DFT results

[r2SCAN] Al-site Ge at the [1-10] symmetric tilt Σ3 (112) grain boundary in CsCl-type RhAl, 1 solute atom per 0.87 nm² (remark: not checked against measurements): free-surface minus interface segregation energy per solute atom (Rice-Wang, negative = embrittling), with the most stable site on either fracture surface = -1.12 eV, change in work of separation per area, solute in the most favourable surface site on either side of the fracture = -0.21 J/m2, surface binding energy of the solute with respect to a substitutional site in bulk RhAl, most stable site on either fracture surface, negative for binding = -1.66 eV
[PBEsol] Zr at the Ir(111)/TiN(111) coincidence interface with Ti-terminated TiN, Γ = 1/1.02 atoms/nm², 16:13 interface supercell, twisted by 13.9°, TiN lattice strained 0.8% and 0.8% (remark: the same calculation in r2SCAN missed its lab check; an idealized interface, with no sites tried inside the TiN; the conductor would break within itself first): Rice-Wang change in work of separation per solute atom, solute on the TiN fracture surface (negative if embrittling) = 3.12 eV
[PBEsol] Co substituting for Ti at the coincidence interface of C54 TiSi2(001) with Ti-terminated TiN(111), one solute atom in 1.38 nm², cells matched 7:19 at the surfaces, in-plane twist 4.2°, TiN strains -3.1% and -3.6%, abc setting ordered shortest to longest (remark: the same calculation in r2SCAN missed its lab check; an idealized interface, with no sites tried inside the TiN; the host has moments that may be an artifact; the interface was relaxed in a higher electronic state; the fracture surfaces are metastable; the conductor would break within itself first): Rice-Wang change in work of separation per solute atom, solute on the TiN fracture surface (negative if embrittling) = 2.08 eV
[PBEsol] Pd at the Σ11 (113)[1-10] symmetric tilt grain boundary of fcc Ir, 1 solute atom per 0.86 nm² (remark: only its sign in r2SCAN was checked against measurements): change in ideal work of separation per segregant atom, Rice-Wang thermodynamic model, segregant remaining at its as-fractured site (negative if embrittling) = -0.73 eV
[PBEsol] interfacial Ta at coincident Ru(0001)/TaN(0001) (WC type, N-terminated), Γ = 1/1.01 atoms/nm², 16:13 interface supercell, twisted by 13.9°, TaN lattice strained 2.2% and 2.2% (remark: the same calculation in r2SCAN missed its lab check; an idealized interface, with no sites tried inside the TaN; the fracture surfaces are metastable): Δ(2γ_int) per solute atom in the Rice-Wang model, solute on the Ru fracture surface (negative = embrittling) = 1.41 eV
[RPBE] Hf at the coincidence interface of Cu(111) with Si-terminated 3C-SiC(111), one solute atom per 0.72 nm², matched at 13:9 surface cells, rotated by 13.9°, SiC strained by -1.4% and -1.4% (remark: the same calculation in r2SCAN missed its lab check; an idealized interface, with no sites tried inside the SiC; the conductor would break within itself first; includes a transfer of charge that parted faces wouldn't have): Rice-Wang change in work of separation per solute atom, solute on the SiC fracture surface (negative if embrittling) = 0.87 eV
[RPBE] Sb in the Mo Σ17 (530)[001] symmetric tilt GB (bcc), 1 solute atom per 0.87 nm² (remark: only its sign in r2SCAN was checked against measurements): free-surface minus interface segregation energy per solute atom (Rice-Wang, negative = embrittling), with the most stable site on either fracture surface = -2.48 eV
[PBEsol] B interstitial at the coincidence-site-lattice interface between IrAl(110) and O-terminated α-SiO2(0001) (quartz), Γ = 1/1.27 atoms/nm², 10:6 interface supercell, twisted by 0°, SiO2 lattice strained 1.4% and -0.6% (remark: the same calculation in r2SCAN missed its lab check; an idealized interface, with no sites tried inside the SiO2; the partner has distorted; the conductor would break within itself first; the fracture surfaces are metastable; the bare oxygen-rich face may have a lower form): Rice-Wang change in work of separation per solute atom, solute on the IrAl fracture surface (negative if embrittling) = 0.85 eV
[rev-vdW-DF2] Cu(111)/double-layer graphene coincidence interface containing Ta, one solute atom in 0.66 nm², cells matched 12:13 at the surfaces, in-plane twist 16.1°, graphene strains -1.5% and -1.5% (remark: the same calculation in r2SCAN missed its lab check; an idealized interface, with no sites tried inside the graphene): Δ(2γ_int) per solute atom in the Rice-Wang model, solute on the Cu fracture surface (negative = embrittling) = -0.17 eV
[r2SCAN] As atom replacing Si at the coincident-lattice interface between tetragonal MoSi2(110) and the N-terminated (000-1) face of wurtzite AlN, Γ = 1/0.71 atoms/nm², 4:9 interface supercell, twisted by 0.1°, AlN lattice strained -2.8% and -3.1% (remark: this method missed its lab check; an idealized interface, with no sites tried inside the AlN; the conductor would break within itself first; the fracture surfaces are metastable; includes a transfer of charge that parted faces wouldn't have): Rice-Wang change in work of separation per solute atom, solute on the AlN fracture surface (negative if embrittling) = -2.85 eV, shift in the work of separation per unit interface area due to segregation, for cleavage leaving the solute on AlN = -0.64 J/m2
[rev-vdW-DF2] Ru at the coincidence interface of Ir(111) with two sheets of graphene, one solute atom per 0.83 nm², matched at 13:16 surface cells, rotated by 13.9°, graphene strained by -0.5% and -0.5% (remark: the same calculation in r2SCAN missed its lab check; an idealized interface, with no sites tried inside the graphene): Δ(2γ_int) per solute atom in the Rice-Wang model, solute on the Ir fracture surface (negative = embrittling) = 0.00 eV
[rev-vdW-DF2] Co at the coherent Cu(111)/bilayer h-BN interface, Γ = 1/0.66 atoms/nm², 1:1 interface supercell, twisted by 0°, BN lattice strained 0.7% and 0.7% (remark: the same calculation in r2SCAN missed its lab check; an idealized interface, with no sites tried inside the BN; includes a transfer of charge that parted faces wouldn't have): Rice-Wang change in work of separation per solute atom, solute on the BN fracture surface (negative if embrittling) = 3.82 eV
[PBEsol] Ag at the coincidence-site interface formed by Mo(110) and 3C-SiC(111) with Si termination, Γ = 1/0.84 atoms/nm², 6:5 interface supercell, twisted by 19.5°, SiC lattice strained 2.3% and 0.2% (remark: the same calculation in r2SCAN missed its lab check; an idealized interface, with no sites tried inside the SiC; includes a transfer of charge that parted faces wouldn't have): Rice-Wang change in work of separation per solute atom, solute on the SiC fracture surface (negative if embrittling) = -1.18 eV
[r2SCAN] zirconium solute at the Σ7 CSL symmetric tilt boundary (321)[-111] in fcc rhodium, 1 solute atom per 0.81 nm² (remark: only its sign was checked against measurements; the host has moments that may be an artifact): free-surface minus interface segregation energy per solute atom (Rice-Wang, negative = embrittling), with the most stable site on either fracture surface = -0.10 eV, change in work of separation per area, solute in the most favourable surface site on either side of the fracture = -0.02 J/m2
[RPBE] Ta solute at the CSL-matched Mo(110)‖Ti(0001) interface, interfacial solute density of one atom per 1.05 nm², 15:14 surface cells in coincidence at 0.4°, titanium layer strained by 1.4% and -0.6% (remark: the same calculation in r2SCAN missed its lab check; an idealized interface, with no sites tried inside the Ti; the partner has distorted; the host has moments that may be an artifact): Δ(2γ_int) per solute atom in the Rice-Wang model, solute on the Mo fracture surface (negative = embrittling) = -0.09 eV
[r2SCAN] F at the Σ13 (431)[-111] symmetric tilt grain boundary in fcc Cu, one solute atom per 0.98 nm² (remark: only its sign was checked against measurements): change in ideal work of separation per segregant atom, Rice-Wang thermodynamic model, segregant remaining at its as-fractured site (negative if embrittling) = -1.37 eV, W_sep(segregated) − W_sep(clean), as-cleaved solute position = -0.22 J/m2